Simulation summary

r2SCAN gives monoclinic La4PdO7 [C2/m] a crystal density of 6.92 g cm⁻³, an energy relative to the most stable decomposition products of 6 meV per atom and a cohesive energy of 6.51 eV per atom.
r2SCAN gives rhombohedral NaInSeS [R3m] an atomic volume of 22.5 Å^3/atom.
r2SCAN+U gives monoclinic Nd2NiRuO6 [P21/c] a crystal density of 7.49 g cm⁻³ and an energy relative to the most stable decomposition products of -9 meV per atom.
r2SCAN predicts that monoclinic Pb3Bi2Si3O12 [P21] has an ε_elec from r2SCAN of 4.28.